Calculated properties

Formula & Symmetry & System & Method & Remark & Result \\
\hline
ZrCu4Cd & F-43m & - & r²SCAN-L & - & volume 14.6 Å³/atom \\
LaMgAl4 & F-43m & - & HSE & - & calculated band gap 0.00 eV \\
Mn2CoSi & F-43m & - & r²SCAN+rVV10 & doubtful: it includes the strain energy of another functional's geometry & formation energy -0.21 eV/atom \\
Ga8TeSe4S3 & P3m1 & - & r²SCAN+D3(BJ) & - & volume 24.0 Å³/atom \\
Sr2ZrNbO6 & I4/m & - & GGA-PBEsol & - & density of states within about 0.2 eV of the Fermi level 0.233 states/eV per atom \\
Ti2FeIr & P4/mmm & - & mBEEF & - & density of states within about 0.2 eV of the Fermi level 0.521 states/eV per atom; mean Fermi velocity 3.867 10⁵ m/s; spin polarisation near the Fermi level 32.73 %; largest spin moment on one atom 1.596 μB \\
In4Al3P5As2 & R3m & under 4 GPa & HSE & - & calculated smallest direct gap 2.057 eV \\
Ag3P (trisilver phosphide) & Pm-3m & - & GGA-PBEsol & - & mean electron effective mass 0.28 m_e \\
YSi3 & Pm-3m & - & HSE & - & calculated band gap 0.00 eV \\
ScIn3C3 & P6_3/mmc & in the ScGa3C3 lattice & HSE & - & calculated band gap 1.39 eV \\
rock-salt YN & Fm-3m & -1.6% biaxial strain in the (110) plane & r²SCAN & - & energy relative to the unstrained cell 9.611 meV/atom; mean in-plane stress, positive in tension -6.490 GPa \\
Ba4AgAuO6 & Cmcm & under 20 GPa & HSE & - & calculated smallest direct gap 2.839 eV \\